Ga4AlP2Bi3 (Cm) by DFT (PBEsol) → mean atomic volume 26.5 Å³ per atom
Ba2ScVO6 (Fm-3m) by DFT (LDA) → mean atomic volume 12.5 Å³ per atom
tetragonal BaMgGa (P4/nmm) by DFT (r2SCAN) → ρph(300 K) in the ab plane 35.42 μΩ-cm, e-ph resistivity at 300 K (I ∥ c) 550.1 μΩ-cm, e-ph coupling constant 0.444, mean free path of electrons at 300 K 4.570 nm
tetragonal Y3Au2Si (P4/mmm) by PET-MAD-S 1.6 (machine-learned potential) → mean atomic volume 22.8 Å³ per atom
monoclinic ordered Mg0.5Hg0.5Se (C2/m) by SG4 → mean atomic volume 23.7 Å³ per atom
Cu2SiS3 (Cmc21), -3% biaxial strain in the (001) plane by DFT (r2SCAN) → lowest optical-branch frequency at the BZ center (negative for an imaginary mode) 73.85 1/cm
rhombohedral Cd5ZnSSe5 (R3) by hybrid DFT (HSE06) (remark: without LO-TO splitting) → ω_max(Γ) 268 1/cm
trigonal TaPt2SSe5 (P3m1) by DFT (LDA) (remark: doubtful: it includes the strain energy of another functional's geometry) → formation energy per atom -0.52 eV atom⁻¹